Simulation summary

formula; space group; functional; remark; bulk modulus [GPa]; measured
ZnSnO3; R32; PBE; -; 152; -
ordered Cd0.5Hg0.5Te; Cm; Stillinger-Weber (force field); -; 42; -
TiVMnCo; P4mm; PET-OMat-S (machine-learned potential); -; 185; -
Si2N2O; Cmc21; r²SCAN; -; 136; -
AlIn5N6; P31m; PBE; -; 132; -
ZrPtSi2; Pmn21; PET-MAD-S 1.6 (machine-learned potential); -; 145; -
Ti2IrNiSi2; Pmn21; MACE-MPA-0 (machine-learned potential); -; 179; -
Sb2STe2; R3m; MACE-MPA-0+D3(BJ) (machine-learned potential); -; 47; -
GeSi9; Cm; PBEsol; -; 91; -
CaMg3H8; Immm; r²SCAN; -; 48; -
ordered MoSSe0.25Te0.75; P3m1; PET-OMat-S+D3(BJ) (machine-learned potential); -; 57; -
ordered Cd0.8Hg0.2Te; Imm2; PBE; -; 34; -
Al; I4/mmm; PET-MAD-S 1.6 (machine-learned potential); -; 84; Al (Fm-3m): bulk modulus = 75.5 GPa (293 K)
Mg3Si2GeN6; P31m; PET-OMAD-S (machine-learned potential); -; 149; -
WMoSi4; Cmmm; PET-OMAD-S (machine-learned potential); -; 209; -
Si5C2Ge3; I-4m2; MACE-MPA-0 (machine-learned potential); doubtful: it relaxed to a cell whose proportions differ from the given one's by over 8%; 93; -